{"formula": "Ti(CH3) on Si-terminated TiSi(210) (b < c < a setting)", "xc": "optB88-vdW//rev-vdW-DF2", "remark": "the same calculation in rev-vdW-DF2 missed its lab check", "reaction energy of formation from solid titanium, gaseous CH4 and gaseous H2 [eV]": 0.81}
{"formula": "CH3C(CH)CH2(ads) on Al3Sc(111) with Al/Sc termination", "xc": "r2SCAN+rVV10//rev-vdW-DF2", "remark": "the same calculation in rev-vdW-DF2 missed its lab check", "formation energy referenced to gas-phase CH4 and H2 [eV]": 3.47}
{"formula": "Al(CH3)2/Cu(111)", "xc": "r2SCAN+rVV10//rev-vdW-DF2", "remark": "the same calculation in rev-vdW-DF2 missed its lab check", "reaction energy of formation from solid aluminum, gaseous CH4 and gaseous H2 [eV]": 0.41}
{"formula": "atomic Ru adsorbed on Ru(0001) precovered with 5.9 CO per nm²", "case": "cell cross-section 1.02 nm^2", "xc": "r2SCAN+rVV10//rev-vdW-DF2", "remark": "the same calculation in rev-vdW-DF2 missed its lab check on clean surfaces", "formation energy with solid elemental Ru as reference [eV]": 1.66, "adsorption energy penalty vs. the clean surface (positive = weaker binding) [eV]": 0.29}
{"formula": "O_i in amorphous InGaZnO4 generated with a cooling rate of 3 K/ps", "case": "site whose q = 0 relaxed structure is a peroxide, cation distances 2.05 Å (Zn), 2.24 Å (In) and 2.26 Å (In) for one O, 2.13 and 2.17 Å (both In) for the other, n-type limit with EF at the CBM, ½O2 reservoir", "xc": "HSE", "remark": "a learned potential made the glass; not checked against measurements, and a related check on crystals missed; one site in one model; includes a lasting rearrangement of the glass", "formation energy at charge -2 [eV]": -0.86}
{"formula": "CHCO/Pt(111)", "xc": "optB88-vdW//rev-vdW-DF2", "remark": "the same calculation in rev-vdW-DF2 missed its lab check", "ΔE_form with CH4, H2O and H2 gases as the energy reference [eV]": 2.40}
{"formula": "interstitial H in amorphous In-Zn oxide (In:Zn = 1:2)", "case": "mean over sites, Fermi level at the conduction band minimum, against ½H2", "xc": "HISS", "remark": "a learned potential made the glass; not checked against measurements; some of its traps are shallow in r2SCAN, and may ionise in a larger cell", "formation energy at charge -1 [eV]": 0.56, "formation energy E_form at net charge -1, using only hydride-type structures at net charge -1 [eV]": 0.83}
{"formula": "N-vacancy defect near the interface between Al2O3 and Al0.25Ga0.75N(0001)", "case": "4.0 Å into the Al0.25Ga0.75N from interface 1, the Ga face, (0001), of Al0.25Ga0.75N against Al2O3, at a site bonded to 2 Al + 2 Ga, Fermi level at the VBM of Al0.25Ga0.75N, against N2 molecules", "xc": "HSE", "remark": "one site in one model; not checked against measurements", "formation energy of the defect with charge q = +3 [eV]": 0.51, "formation energy of the defect with charge q = +2 [eV]": 1.12, "formation energy of the defect with charge q = +1 [eV]": 1.72, "formation energy of the defect with charge q = 0 [eV]": 5.04, "formation energy of the defect with charge q = -1 [eV]": 8.60}
{"formula": "Co(CO) on the Si-terminated (111) surface of CoSi2 precovered with 2.7 Co/nm²", "case": "cell cross-section 1.12 nm^2", "xc": "rev-vdW-DF2", "remark": "this method missed its lab check on clean surfaces", "formation energy relative to Co(s), CH4(g), H2O(g) and H2(g) [eV]": 0.81, "adsorption energy penalty vs. the clean surface (positive = weaker binding) [eV]": 0.32}
{"formula": "Al(CH3)3Cl(ads) on CoAl(110) with Al/Co termination", "xc": "r2SCAN+rVV10//rev-vdW-DF2", "remark": "the same calculation in rev-vdW-DF2 missed its lab check; some starts fell apart, so it may be short-lived; the slab's lower magnetic state isn't used", "formation energy relative to Al(s), CH4(g), HCl(g) and H2(g) [eV]": -0.29}
{"formula": "SiH3SiH2(ads) on Si-terminated MoSi2(112), tetragonal phase", "xc": "RPBE//rev-vdW-DF2", "remark": "the same calculation in rev-vdW-DF2 missed its lab check", "formation energy referenced to gas-phase SiH4 and H2 [eV]": -0.37}
{"formula": "interstitial hydrogen near the interface between Si4O5N2 and Si(001)", "case": "2.5 Å into the Si from interface 2, bonded to 2 Si at charge +1, bonded to 1 Si at charge -1, Fermi level at the VBM of Si, against H2 molecules", "xc": "HSE", "remark": "one site in one model; its depth differs with its charge; not checked against measurements", "formation energy of the defect with charge q = +1 [eV]": 0.53, "formation energy of the defect with charge q = -1 [eV]": 1.97}
{"formula": "CHC adsorbed on Co/Si-terminated CoSi(100) precovered with 15.4 Si per nm²", "case": "1.17 nm² cell", "xc": "rev-vdW-DF2", "remark": "this method missed its lab check on clean surfaces; the surface itself rearranges", "formation energy referenced to gas-phase CH4 and H2 [eV]": 2.60, "adsorption energy penalty vs. the clean surface (positive = weaker binding) [eV]": -0.67}
{"formula": "Cl_O in amorphous In-Ga-Zn-O (In:Ga:Zn = 2:3:1)", "case": "O site with bonds to Ga (1.84, 1.87 Å) and In (2.07 Å) before defect formation, εF at the CBM, μ = ½E(Cl2) and ½E(O2)", "xc": "HISS", "remark": "a learned potential made the glass; not checked against measurements; one site in one model; the ion has left its site, so it's more like an interstitial near a neutral vacancy; includes a lasting rearrangement of the glass", "formation energy at charge -1 [eV]": 3.04}
{"formula": "SiF2I adsorbed on Si-terminated Mo3Si(110)", "xc": "rev-vdW-DF2", "remark": "this method missed its lab check", "formation energy referenced to gas-phase HF, SiH4, HI and H2 [eV]": -4.68}
{"formula": "SiH3SiH2 on Ir(111) with 11.6 preadsorbed F atoms per nm²", "case": "cell cross-section 1.03 nm^2", "xc": "r2SCAN+rVV10//rev-vdW-DF2", "remark": "the same calculation in rev-vdW-DF2 missed its lab check on clean surfaces; a bond is so stretched that an adsorbate may be little more than its pieces", "formation energy referenced to gas-phase SiH4 and H2 [eV]": -3.78}
{"formula": "ring-C5 adsorbed on Mo(110)", "case": "ring-C5: a ring of bare carbon atoms", "xc": "optB88-vdW//rev-vdW-DF2", "remark": "the same calculation in rev-vdW-DF2 missed its lab check", "formation energy referenced to gas-phase CH4 and H2 [eV]": 7.19}
{"formula": "Al(Me-amd)(C2H5)* on mixed Al/Ni-terminated NiAl(110)", "case": "Me-amd: N,N'-dimethylacetamidinate", "xc": "r2SCAN+rVV10//rev-vdW-DF2", "remark": "the same calculation in rev-vdW-DF2 missed its lab check", "formation energy relative to Al(s), CH4(g), NH3(g) and H2(g) [eV]": 3.75}
{"formula": "SiHF2 adsorbate on Ru/Si-terminated RuSi(110) in the CsCl structure", "xc": "RPBE//rev-vdW-DF2", "remark": "the same calculation in rev-vdW-DF2 missed its lab check", "ΔE_form with HF, SiH4 and H2 gases as the energy reference [eV]": -3.02}
{"formula": "Cl_O defect in a-In-Ga-O (In/Ga = 1/2)", "case": "O site with original O–Ga bond lengths of 1.88, 1.94, 2.03 and 2.07 Å, EF at the CBM, referenced to ½Cl2 and ½O2", "xc": "HISS", "remark": "a learned potential made the glass; not checked against measurements; one site in one model; includes a lasting rearrangement of the glass", "formation energy at charge +1 [eV]": 4.04, "formation energy at charge -1 [eV]": 4.39}
{"formula": "Ti(CH3NCH2)(N(CH3)2)Cl2 on N/Ti-terminated TiN(100)", "xc": "r2SCAN+rVV10//rev-vdW-DF2", "remark": "the same calculation in rev-vdW-DF2 missed its lab check", "formation energy relative to Ti(s), CH4(g), NH3(g), HCl(g) and H2(g) [eV]": -2.74}
{"formula": "CNH2(ads) on Si-terminated WSi2(112), tetragonal phase", "xc": "RPBE//rev-vdW-DF2", "remark": "the same calculation in rev-vdW-DF2 missed its lab check", "ΔE_form with CH4, NH3 and H2 gases as the energy reference [eV]": 2.23}
{"formula": "F_i in a-In-Zn-O (In:Zn = 1:5)", "case": "site where it relaxes to a fluoride ion in the -1 charge state, d(F–Zn) = 2.10 Å, d(F–In) = 2.21, 2.28 Å, EF = EC, μ_F = ½E(F2)", "xc": "HSE06 (relaxed in HSE06)", "remark": "a learned potential made the glass; not checked against measurements; one site in one model", "formation energy at charge -1 [eV]": -3.27}
{"formula": "WH2Cp adsorbed on W(110)", "xc": "r2SCAN+rVV10//rev-vdW-DF2", "remark": "the same calculation in rev-vdW-DF2 missed its lab check", "reaction energy of formation from solid tungsten, gaseous CH4 and gaseous H2 [eV]": 3.68}